First-principles data

harmonic transition-state theory on RPBE//rev-vdW-DF2 gives the reaction HCOOH* → HCO* + OH* on Mo(110) precovered with 3.6 PF3 per nm² (1.12 nm² cell) a lg(k$_{fwd}$/s⁻¹) at 200 °C of 11.8, a lg(k$_{fwd}$/s⁻¹) at 300 °C of 12.1, a lg(k$_{fwd}$/s⁻¹) at 400 °C of 12.3 and a log10 k$_{b}$ (s⁻¹ per site, unit coverages) at 300 °C of -3.7.
harmonic transition-state theory on RPBE//rev-vdW-DF2 gives SiFCH$_{3}$* decomposition to CH$_{3}$* and SiF* over the Si-terminated (210) facet of HfSi (lattice parameters ordered b < c < a) a lg(k$_{fwd}$/s⁻¹) at 200 °C of -1.1, a lg(k$_{fwd}$/s⁻¹) at 300 °C of 1.4, a lg(k$_{fwd}$/s⁻¹) at 400 °C of 3.1 and a log10 k$_{b}$ (s⁻¹ per site, unit coverages) at 300 °C of 12.2.
harmonic transition-state theory on RPBE//rev-vdW-DF2 predicts that the reaction Si3H8* → SiH3SiH2* + SiH3* on Ru/Si-terminated CsCl-type RuSi(110) precovered with 14.4 Si per nm² (0.97 nm² cell) (remark: the reactant is unbound in this method, so this means little) has a lg(k$_{fwd}$/s⁻¹) at 200 °C of -2.1, a lg(k$_{fwd}$/s⁻¹) at 300 °C of 0.4 and a lg(k$_{fwd}$/s⁻¹) at 400 °C of 2.1.
harmonic transition-state theory on r2SCAN+rVV10//rev-vdW-DF2 predicts that the reaction SiHI2* → SiI2* + H* on Mo/Si-terminated tetragonal MoSi2(110) (remark: the same calculation in rev-vdW-DF2 missed its lab check on barriers) has a lg(k$_{fwd}$/s⁻¹) at 200 °C of 4.3, a lg(k$_{fwd}$/s⁻¹) at 300 °C of 5.9, a lg(k$_{fwd}$/s⁻¹) at 400 °C of 7.0 and a log10 k$_{b}$ (s⁻¹ per site, unit coverages) at 300 °C of 8.0.
harmonic transition-state theory on optB88-vdW//rev-vdW-DF2 gives the reaction Ru(PhEt)(chd)* → Ru(PhEt)* + chd* on Ru(10-15) precovered with 1.2 PhEt per nm² (1.69 nm² cell, PhEt: ethylbenzene, chd: 1,3-cyclohexadiene) (remark: the same calculation in rev-vdW-DF2 missed its lab check on clean surfaces' barriers; an adsorbate's ring lies on the surface, and has nearly left its metal; close to its periodic image, so may depend on the cell's size; may be too fast, as any rise to the separated fragments isn't counted) a lg(k$_{fwd}$/s⁻¹) at 200 °C of 7.3, a lg(k$_{fwd}$/s⁻¹) at 300 °C of 8.3 and a lg(k$_{fwd}$/s⁻¹) at 400 °C of 8.9.
harmonic transition-state theory on RPBE//rev-vdW-DF2 predicts that CF$_{3}$CHO* → CF$_{3}$CO* + H* on Rh(100) has a lg(k$_{fwd}$/s⁻¹) at 200 °C of 12.5, a lg(k$_{fwd}$/s⁻¹) at 300 °C of 12.6, a lg(k$_{fwd}$/s⁻¹) at 400 °C of 12.7, a log10 k$_{b}$ (s⁻¹ per site, unit coverages) at 300 °C of 6.1 and a log10 of the reactive sticking probability at 300 °C of -2.2.
harmonic transition-state theory on RPBE//rev-vdW-DF2 gives the reaction Al(N(CH3)2)3* → Al(N(CH3)2)2* + N(CH3)2* on Al/Ni-terminated NiAl(110) precovered with 21.9 Ni per nm² (1.64 nm² cell) (remark: may include the slab's own magnetism; the program warned about an electronic state; may be too fast, as any rise to the separated fragments isn't counted) a lg(k$_{fwd}$/s⁻¹) at 200 °C of 10.5, a lg(k$_{fwd}$/s⁻¹) at 300 °C of 11.1, a lg(k$_{fwd}$/s⁻¹) at 400 °C of 11.4 and a log10 of the reactive sticking probability at 300 °C of 0.0.
harmonic transition-state theory on rev-vdW-DF2 gives the reaction N2* → 2 N* on Si/Ti-terminated Ti5Si3(0001) (remark: this method missed its lab check on barriers; the program warned about an electronic state) a lg(k$_{fwd}$/s⁻¹) at 200 °C of 5.9, a lg(k$_{fwd}$/s⁻¹) at 300 °C of 7.2, a lg(k$_{fwd}$/s⁻¹) at 400 °C of 8.1 and a log10 of the reactive sticking probability at 300 °C of 0.0.
harmonic transition-state theory on rev-vdW-DF2 predicts that the reaction Ir(C2H4)2(Cp)* → Ir(cyclo[CCHCHCHCH])(C2H4)2* + H* on Ir(211) precovered with 7.7 CO per nm² (surface cell area 1.82 nm²) (remark: this method missed its lab check on clean surfaces' barriers; the barrier may be far too high, as the top wasn't joined to the reactant; no saddle, as the path falls straight to the products; may be too fast, as any rise to the separated fragments isn't counted) has a lg(k$_{fwd}$/s⁻¹) at 200 °C of 0.9, a lg(k$_{fwd}$/s⁻¹) at 300 °C of 2.8 and a lg(k$_{fwd}$/s⁻¹) at 400 °C of 4.2.
harmonic transition-state theory on optB88-vdW//rev-vdW-DF2 predicts that the reaction Al(Me-amd)* → Al* + Me-amd* on Al/Cu-terminated θ-CuAl2(101) (Me-amd: N,N'-dimethylacetamidinate) (remark: the same calculation in rev-vdW-DF2 missed its lab check on barriers) has a lg(k$_{fwd}$/s⁻¹) at 200 °C of 6.3, a lg(k$_{fwd}$/s⁻¹) at 300 °C of 7.3, a lg(k$_{fwd}$/s⁻¹) at 400 °C of 8.0 and a log10 k$_{b}$ (s⁻¹ per site, unit coverages) at 300 °C of 8.9.
harmonic transition-state theory on r2SCAN+rVV10//rev-vdW-DF2 predicts that the reaction ScCl3* + SiH3* → ScCl2* + SiH3Cl* on Sc/Si-terminated ScSi(010) (axes c < a < b) (remark: the same calculation in rev-vdW-DF2 missed its lab check on barriers; no saddle was found on the path) has a 200 °C forward rate constant per site at unit coverages, log10(k/s⁻¹) of -13.2, a 300 °C forward rate constant per site at unit coverages, log10(k/s⁻¹) of -8.6, a 400 °C forward rate constant per site at unit coverages, log10(k/s⁻¹) of -5.4 and a log10 k$_{b}$ (s⁻¹ per site, unit coverages) at 300 °C of 10.0.
harmonic transition-state theory on RPBE//rev-vdW-DF2 gives SiH$_{3}$CH$_{3}$* dissociation to SiH$_{2}$CH$_{3}$* and H* on the Ni/Si-terminated NiSi(111) surface at a preadsorbed PF$_{3}$ coverage of 2.6 nm⁻² (surface cell area 1.16 nm²) (remark: the reactant is unbound in this method, so this means little) a lg(k$_{fwd}$/s⁻¹) at 200 °C of 5.2, a lg(k$_{fwd}$/s⁻¹) at 300 °C of 6.3 and a lg(k$_{fwd}$/s⁻¹) at 400 °C of 7.1.
harmonic transition-state theory on optB88-vdW//rev-vdW-DF2 predicts that the reaction AlH3(N(CH3)3)* → AlH2(N(CH3)3)* + H* on Al-terminated RuAl(100) precovered with 1.9 dmbd per nm² (1.61 nm² cell, dmbd: 2,3-dimethylbutadiene) (remark: the same calculation in rev-vdW-DF2 missed its lab check on clean surfaces' barriers; may be too fast, as any rise to the separated fragments isn't counted) has a lg(k$_{fwd}$/s⁻¹) at 200 °C of 1.9, a lg(k$_{fwd}$/s⁻¹) at 300 °C of 4.0, a lg(k$_{fwd}$/s⁻¹) at 400 °C of 5.4 and a log10 of the reactive sticking probability at 300 °C, assuming no blocking by the layer of 0.0.
harmonic transition-state theory on rev-vdW-DF2 predicts that the reaction Al(CH3CH(CH2)CH3)* + H* → Al* + CH3CH(CH3)CH3* on Al/Cu-terminated η2-CuAl(001) (axes b < c < a) (remark: this method missed its lab check on barriers; a lower minimum lies just before the saddle) has a 200 °C forward rate constant per site at unit coverages, log10(k/s⁻¹) of -0.7, a 300 °C forward rate constant per site at unit coverages, log10(k/s⁻¹) of 1.7 and a 400 °C forward rate constant per site at unit coverages, log10(k/s⁻¹) of 3.3.
harmonic transition-state theory on optB88-vdW//rev-vdW-DF2 predicts that the reaction HfCpNCl* → HfCpN* + Cl* on Hf/N-terminated HfN(100) (remark: the same calculation in rev-vdW-DF2 missed its lab check on barriers) has a lg(k$_{fwd}$/s⁻¹) at 200 °C of 4.6, a lg(k$_{fwd}$/s⁻¹) at 300 °C of 6.0, a lg(k$_{fwd}$/s⁻¹) at 400 °C of 7.0 and a log10 k$_{b}$ (s⁻¹ per site, unit coverages) at 300 °C of 8.0.
harmonic transition-state theory on rev-vdW-DF2 gives SiH$_{2}$I$_{2}$(ads) → SiHI$_{2}$(ads) + H(ads) on C54 TiSi$_{2}$(111) (Si termination, CH$_{3}$ precoverage 10.3 nm⁻²) (surface cell area 1.36 nm²) (remark: this method missed its lab check on clean surfaces' barriers; the surface itself rearranges; the layer rearranges into a lower form than its reference; the layer has a lower arrangement that the search missed; counts from the reactant's rearranged layer; may include a further rebuilding of the surface; the barrier may be too low, as DFT didn't follow the whole path) a lg(k$_{fwd}$/s⁻¹) at 200 °C of -2.1, a lg(k$_{fwd}$/s⁻¹) at 300 °C of 0.4 and a lg(k$_{fwd}$/s⁻¹) at 400 °C of 2.2.
harmonic transition-state theory on rev-vdW-DF2 predicts that the reaction Sc(acac)3* → Sc(CH3C(O)CHC(CH2)O)(acac)2* + H* on Al/Sc-terminated Al3Sc(111) precovered with 3.4 C2H5 per nm² (2.03 nm² cell, acac: acetylacetonate) (remark: this method missed its lab check on clean surfaces' barriers; the layer rearranges into a higher form than its reference, and a lower one may exist; may be too fast, as any rise to the separated fragments isn't counted) has a lg(k$_{fwd}$/s⁻¹) at 200 °C of 3.9, a lg(k$_{fwd}$/s⁻¹) at 300 °C of 5.7 and a lg(k$_{fwd}$/s⁻¹) at 400 °C of 6.9.
harmonic transition-state theory on RPBE//rev-vdW-DF2 predicts that the reaction Zr(MeCp)(CH3)* → Zr(CH3)* + (MeCp)* on Al-terminated D023-ZrAl3(110) has a lg(k$_{fwd}$/s⁻¹) at 200 °C of -9.1, a lg(k$_{fwd}$/s⁻¹) at 300 °C of -4.9, a lg(k$_{fwd}$/s⁻¹) at 400 °C of -2.0 and a log10 k$_{b}$ (s⁻¹ per site, unit coverages) at 300 °C of 2.7.